{"compound": "gaseous [MoF4]2", "method": "r2SCAN-D4//PBE0-D3(BJ)", "remark": "a ground state's spin is unsure", "energy of the broken-symmetry singlet relative to the quintet [kJ/mol]": 1.5}